DFT results

Formula & Symmetry & System & Functional & Remark & Result \\
\hline
Cd3 Hg2 S7 Zn2 & Cm & Al_Hg (site 1 of 2), 1 out of 6 & r²SCAN & - & theoretical widest gap near the Fermi level 0.876 eV; theoretical gap between filled and empty levels 0.000 eV \\
CaMg2Au2 & I4/mmm & Li substituting for Mg, 1 in 10 & r²SCAN+SOC & - & density of states within about 0.4 eV of the Fermi level 0.395 states/eV per atom \\
Cu5 Pt7 & P4mm & - & HSE06 & - & density of states within about 0.4 eV of the Fermi level 0.588 states/eV per atom \\
Br6 Mn1 Rb1 V1(11-20) slab & P312 & 10.0 Å thick film & r²SCAN & - & net magnetic moment 0.8 μB per atom \\
Ga12 Mg1 & Im-3 & B_i×, 52-atom host supercell & HSE06 & - & density of states within about 0.4 eV of the Fermi level 0.347 states/eV per atom \\
Hg4 O8 S1 Te1 & P2 & - & r²SCAN+D3(BJ) & - & lattice constant a 6.420 Å; lattice constant b 4.565 Å; lattice constant c 8.525 Å; density 7.247 g/cm³; mean distance to the nearest neighbour 1.817 Å; β of the conventional cell 91.64 ° \\
B2 Ru1 Ti2(100) slab & P4/mbm & 11.6 Å thick film & HSE06 & doubtful: it includes the strain energy of another functional's geometry & surface energy 4.0 J/m² \\
Hf1 Mn2 P2 & - & film, in (100) orientation,, ca. 8 Å thick, in the ordered crystal's own setting, outermost Mn sites occupied by Re & HISS & - & density of states within about 0.2 eV of the Fermi level 0.408 states/eV per atom \\
Al6 Pd1 Sr2 Zn1 & R-3 & - & HSE06 & - & density of states within about 0.4 eV of the Fermi level 0.228 states/eV per atom \\
ordered Ga0.75Al0.25P0.5Sb0.5 & Cmm2 & B_Ga (site 2 of 2), 1 out of 12 & PBEsol & - & substitution energy 1.4 eV \\
Nb1 Pd2 Pt5 & I4/mmm & - & optB86b-vdW & - & density of states within about 0.4 eV of the Fermi level 0.883 states/eV per atom \\
CsCl-type PdCu & - & Ge_Pd, 1 out of 16 & r²SCAN+SOC & doubtful & density of states within about 0.4 eV of the Fermi level 0.550 states/eV per atom \\
Al3 Ga3 S6 Se1 Te2 & Cm & - & HSE06 & - & density 3.693 g/cm³; mean distance to the nearest neighbour 2.338 Å; lattice constant a 13.15 Å; lattice constant b 11.22 Å; lattice constant c 5.462 Å; β of the conventional cell 114.4 ° \\
Nb2CuZn3 & P63/mmc & Li substituting for Zn, 1 in 18 & PET-OMat-S (machine-learned potential) & - & substitution energy 0.7 eV \\
Ca1 Ir1 Mg2 & Cmcm & - & r²SCAN+SOC & - & density of states within about 0.2 eV of the Fermi level 0.423 states/eV per atom \\
Mo1 Se8 Ti1 W2 & Pmm2 & Se_i×, relative to the pure elements, supercell of 24 atoms & r²SCAN+rVV10 & doubtful: the cells may differ in a second way, such as a distortion that only some of them made, so their differences needn't come from the stated change & formation energy 2.8 eV \\